DFT results

1. SrAl intermetallic in P6_3/mmc, (10-10) facet, 11.6 Å film: LDA (remark: doubtful: it includes the strain energy of another functional's geometry) surface formation energy 0.85 J/m²
2. RuPt intermetallic in R-3m, (11-20) facet, 4.1 Å film: r2SCAN surface formation energy 2.50 J/m²
3. Hf2Ni4ZnGa in P-3m1, (11-20) surface, 10.1 Å film: r2SCAN+rVV10 surface formation energy 2.37 J/m²
4. BaLa2Co in P-3m1, (11-20) surface, 6.1 Å film: PBEsol (remark: doubtful: this method may have relaxed the cell to another structure than the given one) surface formation energy 0.78 J/m²